According to DFT (r2SCAN), an O atom (bonded to 2 Ga and 1 Zn; 3.02 Å from the defect) at an O vacancy holding two H (charge +2; as one H on metal and a hydroxyl; the missing O was bonded to 1 In and 3 Zn; nearest metals Zn at 1.9 Å, In at 1.9 Å, Zn at 2.0 Å, Zn at 3.1 Å and Zn at 3.2 Å) in low-density amorphous structure of InGaZnO₄ at 4.75 grams per cubic centimetre (remark: not checked against measurements; a learned potential made the glass; without the cell's charged background, about 0.2 eV higher per unit of positive charge; with the core hole its sign may differ) has an O 1s BE shift (initial state only) vs. mean O BE of the defect-free film of 0.17 eV and an O 1s binding energy shift in the initial-state approximation, relative to the same atom without the defect of 0.15 eV.